{"compound": "Pb6S3Se2Te", "space_group": "P3m1", "method": "MACE-MPA-0 (machine-learned potential)", "minimum optical phonon frequency ω_min at the Γ point (imaginary modes negative) [cm⁻¹]": 16.89}
{"compound": "Zr2RhHg", "space_group": "P4/mmm", "method": "PET-OMat-S (machine-learned potential)", "minimum optical phonon frequency ω_min at the Γ point (imaginary modes negative) [cm⁻¹]": 68.46}
{"compound": "YCuOSe", "space_group": "P4/nmm", "system": "at 7.5 GPa", "method": "N12", "minimum optical phonon frequency ω_min at the Γ point (imaginary modes negative) [cm⁻¹]": 94.36, "one-third of the trace of the high-frequency dielectric tensor": 8.000, "static refractive index n(0) averaged over directions": 2.829, "birefringence (n_e − n_o)": -0.239}
{"compound": "ordered Ca0.5Sr1.5Zn", "space_group": "P4mm", "method": "DFT-PBEsol", "minimum optical phonon frequency ω_min at the Γ point (imaginary modes negative) [cm⁻¹]": 38.86, "phonon-limited in-plane resistivity ρ_ab at room temperature [μΩ cm]": 22.72, "e-ph resistivity at room temperature (I ∥ c) [μΩ cm]": 23.72, "electron-phonon mass enhancement parameter λ": 0.252, "mean free path of electrons at room temperature [nm]": 9.507}
{"compound": "diphosphorus trisulfide", "space_group": "Pmn21", "method": "optB88-vdW", "minimum optical phonon frequency ω_min at the Γ point (imaginary modes negative) [cm⁻¹]": 58.30}
{"compound": "Y4NS3", "space_group": "Cmmm", "method": "MACE-MPA-0 (machine-learned potential)", "minimum optical phonon frequency ω_min at the Γ point (imaginary modes negative) [cm⁻¹]": 93.70}
{"compound": "D019 Mn3Ge", "method": "DFT-HSE06", "minimum optical phonon frequency ω_min at the Γ point (imaginary modes negative) [cm⁻¹]": 92.30}
{"compound": "MgZnSSe", "space_group": "P-4m2", "system": "+3% biaxial strain in the (001) plane", "method": "DFT-r2SCAN", "minimum optical phonon frequency ω_min at the Γ point (imaginary modes negative) [cm⁻¹]": 60.79, "one-third of the trace of the high-frequency dielectric tensor": 4.918, "static refractive index n(0) averaged over directions": 2.218, "birefringence (n_e − n_o)": -0.062}
{"compound": "ZrCu2Zn", "space_group": "Fm-3m", "method": "PET-OMAD-S (machine-learned potential)", "minimum optical phonon frequency ω_min at the Γ point (imaginary modes negative) [cm⁻¹]": 134.3}
{"compound": "CaSn2", "space_group": "Cmcm", "method": "HISS", "minimum optical phonon frequency ω_min at the Γ point (imaginary modes negative) [cm⁻¹]": 28.37}
{"compound": "KHBr2", "space_group": "R-3m", "system": "on the lattice of KHCl2", "method": "SevenNet-0 (machine-learned potential)", "minimum optical phonon frequency ω_min at the Γ point (imaginary modes negative) [cm⁻¹]": 79.01}
{"compound": "chalcopyrite copper aluminum sulfide", "system": "+3% uniaxial strain along [001], other dimensions held", "method": "r2SCAN+D3(BJ)", "minimum optical phonon frequency ω_min at the Γ point (imaginary modes negative) [cm⁻¹]": 83.63, "one-third of the trace of the high-frequency dielectric tensor": 5.998, "static refractive index n(0) averaged over directions": 2.449, "birefringence (n_e − n_o)": 0.009, "lab value": "unstrained CuAlS2 (chalcopyrite, I-42d): refractive index 2.4"}
{"compound": "AuNi2Sn", "space_group": "P4/mmm", "method": "N12", "minimum optical phonon frequency ω_min at the Γ point (imaginary modes negative) [cm⁻¹]": 41.72}
{"compound": "two-layer pseudowollastonite (calcium metasilicate)", "space_group": "C2/c", "system": "+1.2% uniaxial strain along [001]", "method": "DFT-PBEsol", "minimum optical phonon frequency ω_min at the Γ point (imaginary modes negative) [cm⁻¹]": 67.45, "one-third of the trace of the high-frequency dielectric tensor": 2.911, "static refractive index n(0) averaged over directions": 1.706, "lab value": "unstrained CaSiO3 (α, pseudowollastonite, C2/c): refractive index 1.615"}
{"compound": "Ti2SSeTe2", "space_group": "P3m1", "method": "rVV10", "minimum optical phonon frequency ω_min at the Γ point (imaginary modes negative) [cm⁻¹]": 16.53}
{"compound": "InGaPSb", "space_group": "Pmm2", "system": "-1.5% uniaxial strain along [100]", "method": "DFT-PBEsol", "minimum optical phonon frequency ω_min at the Γ point (imaginary modes negative) [cm⁻¹]": 27.32}